When gaseous BF3(OMe2)⁺ (doublet, in loosely held pieces, cation of: (dimethyl ether)trifluoroboron) is calculated with ωB97X-D3(BJ), the d_min(B–F) is 1.307 Å and the B–O interatomic distance is 4.283 Å.